According to r2SCAN+D3(BJ), Li2HfCl6 (R-3) has a calculated Eg (direct) of 4.660 eV.

At the MN15 level, YMoN3 (No. 40) (+0.75% biaxial strain in the (010) plane) shows a calculated Eg (direct) of 4.002 eV.

According to DD-RSH-CAM, HgGa2S2Se2 (No. 5) (at 1 GPa) has a calculated Eg (direct) of 2.555 eV.

According to GW (G₀W₀@r2SCAN), AuAlSe2 (No. 84) (on the lattice of AgAlSe2) has a calculated Eg (direct) of 4.552 eV.

At the HSE06 level, Pb3Mg2S3Se2 (No. 160) shows a calculated Eg (direct) of 1.376 eV.

At the HSE06 level, Mg2Cd3Se5 (No. 166) (+3.6% shear strain between [1-100] and [11-20]) shows a calculated Eg (direct) of 1.443 eV, an E(ε) − E(0) of 3.320 meV atom⁻¹ and a shear stress of 1.342 GPa.

At the HSE06 level, B3 BeSe (+2.4% biaxial strain in the (111) plane) shows a calculated Eg (direct) of 4.976 eV, an E(ε) − E(0) of 11.19 meV atom⁻¹ and an average in-plane stress (σxx + σyy)/2 (tensile > 0) of 4.272 GPa. As measured, unstrained BeSe (zincblende, F-43m) has a smallest direct gap of 5.5 eV (direct gap at zone centre).

According to r2SCAN+rVV10+SOC, Li2SnI6 (No. 148) has a calculated Eg (direct) of 1.044 eV.

According to HISS, InBiO4 (No. 65) (+0.75% biaxial strain in the (001) plane) has a calculated Eg (direct) of 2.126 eV, an E(ε) − E(0) of 1.235 meV atom⁻¹ and an average in-plane stress (σxx + σyy)/2 (tensile > 0) of 2.025 GPa.

At the HSE06 level, In2Al5As4P3 (No. 160) shows a calculated Eg (direct) of 1.933 eV.

At the vdW-DF2 level, AgVO3 (R-3c) (on the lattice of AgTaO3) (remark: doubtful: the gap is so narrow that the bands may be crossed or inverted) shows a calculated Eg (direct) of 0.078 eV.

At the DD-PBE0 level, Cs2Hg3Zr2S8 (No. 2) shows a calculated Eg (direct) of 3.548 eV.